Computed values

We ran WC on ordered Sc7Hf0.5Ti0.5 (Amm2) and found that its N(E) within ~0.4 eV of E_F is 1.659 states/eV per atom.